insertion channel of the gas-phase SiH2 + AlF3 reaction leading to Al(SiH2F)F2 by r²SCAN-D4//ωB97X-D3(BJ) (remark: the same calculation in ωB97M-V missed its lab check on activation energies) => enthalpy of the singlet transition state for step 2 of 2 relative to the separated reactants at 298 K -156.6 kJ/mol
amorphous Si3N4 with 4.3 NH2 and 4.3 NH per nm², bis(cyclopentadienyl)ruthenium adsorbed on a full inhibitor layer of acetylacetone (enol) (bound by Hacac + NH2* → C5H7O2* + NH3; 3.4 per nm²), less one molecule per cell,, 1.16 nm² cell by transition-state theory on rev-vdW-DF2//r²SCAN+rVV10 (remark: not checked against measurements; one patch of a glass that a learned potential made; the slab has a lower form; with estimated vibrations) => Arrhenius parameter Ea of molecular desorption at 250 °C 0.54 eV, log10(k_des/s⁻¹) for molecular desorption at 150 °C 9.9, log10(k_des/s⁻¹) for molecular desorption at 250 °C 11.1, log10(k_des/s⁻¹) for molecular desorption at 350 °C 11.9
the reaction CH3C(O)2CHC(CH3)O* + O* → CH3C(O)2CHC(CH2)O* + OH* on Mo(111) by RPBE//rev-vdW-DF2 (remark: not checked against measurements) => ΔEr (each adsorbed species calculated separately) 0.07 eV
gaseous MoCl5(SH) by PBE0-D3(BJ) => shortest Mo-Cl bond in the coordination sphere of the central atom 2.280 Å, maximum centre–ligand Mo–Cl bond distance 2.303 Å, central-atom-to-ligand Mo-S distance 2.350 Å, IAO charge on the central Mo 1.19 e, central-atom Mo charge from Bader charge analysis 2.19 e
Pca2₁ ZrO2, on a (001) polar-phase template at -2% epitaxial strain, each phase in its own minimum-energy orientation by r²SCAN+rVV10 => CN_eff(Zr) 6.7, mean bond length at Zr sites 2.146 Å, CN_eff(O) 3.4, mean bond length at O sites 2.144 Å
clean (110) surface of RuAl, O atom (bonded to Ru, and to Al and 2 Ru of the surface; one of 4 alike) of intact adsorbed RuO4, surface concentration Γ = 1.00 nm⁻² by r²SCAN+rVV10 (remark: partly dissociated, with a bond stretched by over 18%; at best metastable, as a reacted form is lower) => O–Ru bond length 2.05 Å, O(adsorbate)-Al(surface) bond distance 2.02 Å, shortest adsorbate–surface O–Ru distance 2.08 Å, d_max(O–Ru_surf) 2.11 Å, height above the topmost non-hydrogen atom of the adsorbate-free surface 1.4 Å
L12 Ir3V, single-crystalline, specularity parameter p = 0, average over crystal orientations by PBEsol + a Boltzmann size-effect model (remark: not checked against measurements; its bulk resistivity comes from a calculation that missed its lab check) => square-wire resistivity at 295 K and 5 nm linewidth 31.5 μΩ cm, square-wire resistivity at 295 K and 10 nm linewidth 21.3 μΩ cm, square-wire resistivity at 295 K and 20 nm linewidth 16.1 μΩ cm, square-wire resistivity at 295 K and 50 nm linewidth 13.0 μΩ cm
rearranged hydroxyl-terminated (OH) hexagonal La2O3(0001) slab in which F atoms replace 5.0 OH groups per nm², reaction OH(surface) + 1/2 F2(g) → F(surface) + 1/2 O2(g) + 1/2 H2(g), 1.20 nm² surface cell by rev-vdW-DF2//r²SCAN+rVV10 (remark: not checked against measurements) => cumulative average reaction energy up to this coverage, starting from zero -1.11 eV
orthorhombic ZrAs2 (Pnma, no. 62), r2SCAN cell and atomic positions, with c > a > b by HSE06 + Boltzmann transport with a constant mean free path (remark: not checked against measurements) => orbital MR (B ⊥ I, Bλ = 100 T nm, three-axis average) 3.5 %, orbital MR (B ⊥ I, Bλ = 1000 T nm, three-axis average) 100 %, orbital magnetoresistance with field parallel to current (average of three axes, B times mean free path = 100 T nm) 1.1 %, orbital magnetoresistance with field parallel to current (average of three axes, B times mean free path = 1000 T nm) 20 %
Ru(EtCp)2 adsorbed on hydroxylated monoclinic HfO2(-111), with 2.3 terminal OH and 2.3 bridging OH per nm², coverage 0.76 per nm², intact by HSE06-D3//r²SCAN+rVV10 (remark: not checked against measurements) => adsorption energy, negative when adsorption is favourable -1.29 eV
gaseous Ni(O2CH)2, name: bis(formato)nickel by ωB97X-D3(BJ) (remark: a ground state's spin is unsure) => net Hirshfeld charge on the Ni atom 0.55 e, Hirshfeld charge on each formato ligand -0.27 e, Hirshfeld spin population on the Ni atom 1.73, Hirshfeld spin population on each formato ligand 0.14
4H-SiC (P63mc), interstitial C, 4H polytype, charge 0, spin 1, about Cs symmetry, nucleus: Si with 4 C at 1.85 to 1.89 Å, 5.33 Å from the atom with the most spin, mean of 4 alike by PBEsol on HSE06 geometries => spin density integrated over the atom's Voronoi cell 0.016 electrons